First-principles data

Within rev-vdW-DF2, Co(CO)$_3$(NO) on the 0.25 ML fcc-O (2×2) precovered Ir(111) surface (coverage 0.98 per nm², reacted: split into CoC2NO3 (on Ir) and CO (on Ir and O), 1 Co-C bond opened and 1 Co-O bond formed) (remark: not checked against measurements; other products may be lower) is found to have an energy change on reactive adsorption of the gas-phase molecule (negative if exothermic) of -2.60 eV.

Within rev-vdW-DF2, HfF$_4$ on the bare Ta-terminated θ-TaN(0001) surface (coverage 1.12 per nm², reacted: split into HfF3 (on Ta) and F (on Ta), 1 Hf-F bond opened) (remark: the same calculation in r2SCAN+rVV10 missed its lab check; the surface is metastable, as it has a lower form; other products may be lower) is found to have an energy change on reactive adsorption of the gas-phase molecule (negative if exothermic) of -2.27 eV.

Si(OEt)4 adsorbed on bare W(110) (coverage 0.88 per nm², reacted: split into SiC6H15O3 (on W) and C2H5O (on W), 1 Si-O bond opened) was studied in rev-vdW-DF2 (remark: the same calculation in r2SCAN+rVV10 missed its lab check; other products may be lower), where its energy change on reactive adsorption of the gas-phase molecule (negative if exothermic) equals -2.72 eV.

WCl$_5$ adsorbed on the clean α-Al$_2$O$_3$(0001) surface (coverage 0.73 per nm², reacted: split into WCl4 (on Al and O) and Cl (on Al), 1 W-Cl bond opened) was studied in ωB97M-V//r2SCAN+rVV10 (remark: not checked against measurements; other products may be lower), where its energy change on reactive adsorption of the gas-phase molecule (negative if exothermic) equals -3.56 eV.

SiCl$_4$ on fluorinated cubic bixbyite In$_2$O$_3$(111) with F_br at 3.4 nm⁻² (coverage 0.56 per nm², reacted: split into SiCl3 (on In and O) and Cl (on In), 1 Si-Cl bond opened) was studied in rev-vdW-DF2//r2SCAN+rVV10 (remark: not checked against measurements; other products may be lower), where its energy change on reactive adsorption of the gas-phase molecule (negative if exothermic) equals -1.40 eV.

MeCHO adsorbed on amorphous SiO2 with 4.1 F per nm² (coverage 0.69 per nm², reacted: its O on 1 Si, 1 of its C on 1 O, inserted into a surface bond, and in the surface 1 Si-O bond opened) was studied in RPBE-D3//r2SCAN+rVV10 (remark: not checked against measurements; one small patch, and a learned potential made the glass; the surface is metastable, as it has a lower form; other products may be lower), where its energy change on reactive adsorption of the gas-phase molecule (negative if exothermic) equals -0.80 eV.

Ta(NMe2)5 adsorbed on hydroxylated anatase TiO2(001), with 4.7 terminal OH per nm² (coverage 0.78 per nm², reacted: TaC10H31N5 (with H from the surface, on O)) was studied in RPBE-D3//r2SCAN+rVV10 (remark: not checked against measurements; the real surface's reconstruction is left out; other products may be lower), where its energy change on reactive adsorption of the gas-phase molecule (negative if exothermic) equals -1.90 eV.

tricarbonyl(2,3-dimethylbutadiene)ruthenium adsorbed on Mo(110), with half a layer of O in threefold hollows (2×1) (coverage 0.89 per nm², reacted: split into RuC8H10O2 (on Mo and O) and CO (on Mo), 1 Ru-C bond opened) was studied in rev-vdW-DF2 (remark: not checked against measurements; other products may be lower), where its energy change on reactive adsorption of the gas-phase molecule (negative if exothermic) equals -1.60 eV.

CoCp(CO)2 adsorbed on bare Rh(111) (coverage 1.01 per nm², reacted: split into CoC6H5O (on Rh) and CO (on Rh), 1 Co-C bond opened) was studied in rev-vdW-DF2 (remark: the same calculation in r2SCAN+rVV10 missed its lab check; other products may be lower), where its energy change on reactive adsorption of the gas-phase molecule (negative if exothermic) equals -3.56 eV.

Within ωB97M-V//r2SCAN+rVV10, trisilylamine adsorbed on bare MgO(100) (coverage 0.71 per nm², reacted: 2 of its Si on 1 O, its N on 1 Mg, 3 of its H on 1 Mg, rearranged, and in the adsorbate 1 Si-H bond opened and 1 Si-H bond formed) (remark: not checked against measurements; other products may be lower) is found to have an energy change on reactive adsorption of the gas-phase molecule (negative if exothermic) of -1.43 eV.

Within ωB97M-V//r2SCAN+rVV10, SiMe3(NMe2) adsorbed on bare GaN(10-10) (coverage 1.01 per nm², reacted: split into SiC4H12N (on Ga and N) and CH3 (on Ga), 1 Si-C bond opened) (remark: not checked against measurements; other products may be lower) is found to have an energy change on reactive adsorption of the gas-phase molecule (negative if exothermic) of -3.85 eV.

O$_3$ on a-Si$_3$N$_4$ with 4.3 NH$_2$ and 4.3 NH per nm² (coverage 0.86 per nm², reacted: split into O2 (unbound) and O (on Si), 1 O-O bond opened) was studied in HSE06-D3//r2SCAN+rVV10 (remark: not checked against measurements; one small patch, and a learned potential made the glass; the surface is metastable, as it has a lower form; other products may be lower), where its energy change on reactive adsorption of the gas-phase molecule (negative if exothermic) equals -1.44 eV.